At the HSE12s level, cubic aluminum vanadium oxide (AlVO₄) in F-43m (under 1.5 GPa pressure) shows a theoretical energy gap of 5.36 eV.